With AM05, we obtain for the (100) Pb4SnSe5 surface (Immm, no. 71) (film thickness 4.3 Å) an E_vac − E_CBM of 3.10 eV.

With HISS, we obtain for the (010) YNbN2O surface (Pmc2_1, no. 26) (film thickness 18.5 Å) an E_vac − E_CBM of 2.61 eV.